DFT results

HfTiTe4 (P2/m) | r2SCAN+D3(BJ) | lowest optical phonon at the zone centre (negative if imaginary) 72.48 cm⁻¹
BaPdSnSi2 (I4mm), +1.5% shear strain between [001] and [110] | GGA-PBEsol | lowest optical phonon at the zone centre (negative if imaginary) 84.98 cm⁻¹